Simulation summary

formula & space group & theory & remark & top optical phonon [cm-1] \\
\hline
trigonal Ga$_8$Mn$_3$Hf & P3m1 & MACE-MPA-0 (machine-learned potential) & without LO-TO splitting & 305 \\